TPSS gives Nb2W3C2N3 (space group Pm) a mean density of states in a window of roughly ±0.2 eV centred on E_F of 0.176 states/eV per atom. PET-OMAD-S (machine-learned potential) predicts that monoclinic ordered Sn0.25Si0.75O2 (space group P2/m) (ε_[001] = -0.75%, uniaxial) has an average volume per atom of 9 Å^3/atom. PET-OMat-S+D3(BJ) (machine-learned potential) gives trigonal ordered InSe0.75S0.25 (space group P3m1) an average volume per atom of 29 Å^3/atom. r²SCAN predicts that cubic thallium calcium bromide (space group Pm-3m) has a calculated electronic band gap of 3.7 eV. r²SCAN gives Cs2AuBiBr6 (space group P4/mmm) (at 3 GPa) (remark: doubtful) a mean density of states in a window of roughly ±0.2 eV centred on E_F of 0.135 states/eV per atom. rev-vdW-DF2 gives Nb2WMoS8 (space group Pmm2) an average volume per atom of 18 Å^3/atom. GGA-PBEsol gives tetragonal BST50 (space group I4mm) (ε_[100] = +1.5%, uniaxial) a strain energy E_s of 2.227 meV atom⁻¹ and a longitudinal stress in uniaxial tension (+) or compression (−) of 4.056 GPa. GGA-PBE predicts that orthorhombic AsAuClGa (space group I2_12_12_1) has a bulk elastic modulus of 30 GPa. PBE+D3(BJ) predicts that trigonal BaMg2P2 (space group P-3m1) has an average volume per atom of 25 Å^3/atom. GGA-PBEsol predicts that a sheet of In3Al2GaSe4Te2 (+0.75% uniaxial strain along a shortest lattice vector) has a directional harmonic mean hole mass ⟨1/m_h*⟩⁻¹ of 0.275 m0, a strain energy E_s of 0.300 meV atom⁻¹ and a uniaxial stress as force per unit width (positive for tension) of 0.407 N/m. Experimentally, VCl2 (hexagonal, P-3m1) has a density of 3.09 g/cm³. PBE+D3(BJ) gives monoclinic vanadium(II) chloride (space group C2/m) a unit-cell edge length a of 5.826 Å, a unit cell dimension b of 3.581 Å, a unit-cell parameter c of 5.826 Å, a volumetric mass density of 3.332 g/cm3, a mean NN distance of 2.447 Å and a conventional unit-cell parameter β of 92.17 °. GGA-PBEsol predicts that rhombohedral AlAsGaSb (space group R3m) (ε_[0001] = +1.5%, uniaxial) has an average volume per atom of 26 Å^3/atom.